Simulation summary

crystal & space group & system & theory & remark & result \\
\hline
yttrium platinum gallium silicide (YPt2GaSi) & P4/nmm & - & PBEsol & - & density of electronic states g(E) within roughly 0.2 eV on either side of the Fermi level 0.526 states/eV per atom; arithmetic mean of the Voigt and Reuss shear moduli 33.97 GPa; VRH Young's modulus 94.95 GPa; elastic modulus C11 204.5 GPa; elastic modulus C12 103.3 GPa; elastic modulus C13 143.5 GPa \\
SnSb2Te4 & R-3m & point defect Pd_Sb, 1 in 8 & r2SCAN+rVV10 & - & substitution energy E_sub 0.39 eV \\
WMoS3Se & Pmn21 & nanosheet, 2 layers & r2SCAN+D3(BJ) & doubtful & conduction band minimum below the vacuum level 4.64 eV \\
vanadium selenide (VSe) & Cmcm & point defect W_V, 1 in 16 & GW (G₀W₀@HSE06) & - & calculated largest energy gap near the Fermi level 1.344 eV; calculated highest occupied to lowest unoccupied eigenvalue gap 1.344 eV \\
CdGa2SnAs4 & I-42m & Pb substituting for Sn, 1 in 5 & r²SCAN & - & lattice parameter a 5.881 Å; cell length c 11.82 Å; average distance from the dopant site to its 4 nearest neighbors 2.691 Å; change in average atomic volume 0.543 % \\
Mg3Y3PdCuGa & P3 & - & HSE06 & - & density of electronic states g(E) within roughly 0.4 eV on either side of the Fermi level 0.601 states/eV per atom \\
MgAuIn intermetallic & - & (110) surface slab, about 9 Å thick, with Cu for the outermost Au & HSE06 & - & workfunction 3.89 eV \\
Co6Pd intermetallic & R-3m & - & r²SCAN & - & density of electronic states g(E) within roughly 0.4 eV on either side of the Fermi level 0.813 states/eV per atom; spin polarisation in the vicinity of the Fermi level -66.60 %; maximum site-projected spin moment 2.008 μB \\